DFT results

With transition-state theory on r²SCAN+rVV10, we obtain for the reaction HfCl4 → HfCl3* + Cl* at a full inhibitor layer of ethanol (bound by EtOH → C2H5O* + ½ H2; 6.7 per nm²) on bare TiN(100) (1.78 nm² cell, gas at 10 Pa) (remark: not checked against measurements; from a constrained structure, not a true saddle; the top may be a constrained point on the way into the layer; with estimated vibrations) an Arrhenius activation energy referenced to the adsorbed state at 250 °C of 0.97 eV, a base-10 logarithm of the Arrhenius A factor for reaction from the adsorbed precursor state in s⁻¹ at 250 °C of 12.7, a log10[k(250 °C)/s⁻¹] for the adsorbed precursor state reacting of 3.3, a decadic logarithm of the reverse reaction rate constant, k in s⁻¹, at 250 °C of -2.7 and a log10 of the reactive sticking coefficient at 250 °C of -10.6.